compound  symmetry  theory  shear modulus (Hill average) [GPa]  Young's modulus (Hill average) [GPa]  elastic constant C11 [GPa]  elastic constant C12 [GPa]  elastic constant C13 [GPa]  elastic constant C33 [GPa]
Ti2N  No. 162  MACE-MPA-0 (machine-learned potential)  106.4  270.1  348.4  115.7  113.6  370.0